Calculated properties

compound  symmetry  case  method  result
Ca2Hf3O8  C2/m  (100) surface, 15.7 Å film  DFT-HSE06  calculated band gap 4.47 eV
c-Zr3N4  I-43d  gadolinium-for-zirconium substitution (Gd_Zr), 1 in 12  r2SCAN0  calculated gap between filled and empty levels 0.000 eV